Simulation summary

β-Ga2O3 (C2/m), Ca–Li complex (Ca_Ga–Li_Ga), charge 0, spin 1/2, on the Ga site with 4 O at a mean 1.84 Å and the Ga site with 6 O at a mean 2.00 Å, about C1 symmetry, nucleus: Ga with 6 O at 1.92 to 2.18 Å, 2.18 Å from the atom with the most spin | r2SCAN on HSE06 geometries (remark: the isotropic part lacks core polarization; in a test radical the isotropic part was over 25% off the all-electron value) | isotropic ⁶⁹Ga hyperfine coupling a -18.6 MHz | axial ⁶⁹Ga hyperfine coupling b (A∥ = a + 2b) 0.69 MHz
WZ Al0.86B0.14N(0001) between N-terminated MoN(0001) plates with no voltage across them, 8 cation planes thick, ordered alloy with zigzag chains of the rarer cation, NiAs-type MoN strained to fit the film, abrupt single-domain model, at the interface that the polarization points away from | r2SCAN+rVV10 (remark: not checked against measurements; the electrode is strained by up to 6.4%; an electrode reconstructed) | areal density of contacts from the film's N to the electrode's N 9.0 per nm² | shortest length of contacts from the film's N to the electrode's N 1.41 Å | mean length of contacts from the film's N to the electrode's N 1.43 Å | areal density of contacts from the film's Al to the electrode's N 5.4 per nm² | shortest length of contacts from the film's Al to the electrode's N 1.94 Å | mean length of contacts from the film's Al to the electrode's N 1.97 Å
HfO2(-111) (monoclinic, clean surface), one impact of a neutral 25 eV Ar atom, polar angle 75° from the surface normal, flight line 1.67 Å from Hf 0.9 Å down from the top and 1.94 Å from O 0.4 Å down from the top, slab temperature 0 K, depth = distance below the highest host atom, negative if above | r2SCAN molecular dynamics (remark: the total energy wasn't well conserved; one trajectory, not a mean) | kinetic energy of the slab (at 36.6 fs) 0.01 eV | kinetic energy of the slab (at 42.6 fs) 0.01 eV | kinetic energy of the slab (at 78.1 fs) 0.23 eV | kinetic energy of the slab (at 85.5 fs) 0.39 eV | kinetic energy of the slab (at 103.1 fs) 0.83 eV | kinetic energy of the slab (at 133.8 fs) 0.82 eV
HfZrO4 (Pc), F on O's site next to Sr on Hf's site, an ordered alloy, in its lowest form at each charge | HSE06 (remark: not checked against measurements) | relaxation volume (charge -1, Fermi level at the valence band top) 13.3 Å³ | relaxation volume (charge -1, Fermi level at the conduction band bottom) 11.6 Å³ | slope of the formation energy with tensile biaxial strain in the (001) plane (charge -1, Fermi level at the valence band top) -223 meV/% | slope of the formation energy with tensile strain under uniaxial stress along [100] (charge -1, Fermi level at the valence band top) -53 meV/%
CHf (Fm-3m), under uniaxial tension along [110], all other stress components relaxed | r2SCAN (remark: past the first instability in r2SCAN) | shortest Hf-C distance (among the unstrained crystal's neighbours, at the highest stress) 2.22 Å | longest Hf-C distance (among the unstrained crystal's neighbours, at the highest stress) 2.63 Å
Zn2SnO4 (P4122):In_Zn 12.5%, 3.1×10²¹ cm⁻³, uncharged dopants in a regular array, each next to 4 oxygen atoms, r2SCAN lattice as before doping, point symmetry 2 at the dopant, SOC ignored | HSE06 on r2SCAN geometries (remark: not checked against measurements) | calculated band gap of the undoped host 3.228 eV
gaseous HfH(vinyl)3, name: hydridotrivinylhafnium | binary-encounter-Bethe (BEB) theory on G0W0 levels//ωB97X-D3(BJ) (remark: not checked against measurements) | electron-impact ionization rate coefficient (Maxwellian electrons, kT = 2 eV) 8.3e-16 m³/s | electron-impact ionization rate coefficient (Maxwellian electrons, kT = 3 eV) 6.1e-15 m³/s | electron-impact ionization rate coefficient (Maxwellian electrons, kT = 5 eV) 3.6e-14 m³/s | electron-impact ionization rate coefficient (Maxwellian electrons, kT = 10 eV) 1.7e-13 m³/s
decomposition of surface-bound BHBr2 to surface-bound BBr2 and hydrogen adatom on W(110) | optB88-vdW//rev-vdW-DF2 (remark: not checked against measurements) | reaction energy (each species adsorbed separately) -0.02 eV